DFT results

Q: What does MACE-MPA-0 (machine-learned potential) give for La₂Rh₂Au in #65 (remark: without LO-TO splitting)?
A: The highest optical phonon frequency at Γ is 134 cm⁻¹.

Q: What does DFT (PBEsol) give for NiZnAs in #129 (remark: without LO-TO splitting)?
A: The highest optical phonon frequency at Γ is 256 cm⁻¹.

Q: What does DFT (PBEsol) give for Ca₂Pd₆As₃ in #189 (remark: without LO-TO splitting)?
A: The highest optical phonon frequency at Γ is 248 cm⁻¹.

Q: What does DFT (PBEsol) give for V5Ir4Pt in P4/mmm (remark: without LO-TO splitting)?
A: The highest optical phonon frequency at Γ is 301 cm⁻¹.

Q: What does DFT (PBEsol) give for Y₃RuAu₂ in #123 (remark: without LO-TO splitting)?
A: The highest optical phonon frequency at Γ is 204 cm⁻¹.

Task: estimate the PET-OMat-S (machine-learned potential) result for MgCu₂In in #225 (remark: without LO-TO splitting).
Answer: highest optical phonon frequency at Γ 238 cm⁻¹

Task: estimate the PET-OMat-S (machine-learned potential) result for Cs₅AuAs₂ in #166 (remark: without LO-TO splitting).
Answer: highest optical phonon frequency at Γ 172 cm⁻¹

Q: What does r2SCAN meta-GGA give for Ca₂NiC₂ in #164 (remark: without LO-TO splitting)?
A: The highest optical phonon frequency at Γ is 1441 cm⁻¹.